Simulation summary

r2SCAN predicts that Sc4Zn3Al [R-3m] has a shear modulus of 51 GPa and a Young's modulus of 127 GPa.

PBEsol gives hexagonal Laves phase YRu2 a shear modulus of 48 GPa and a Young's modulus of 132 GPa.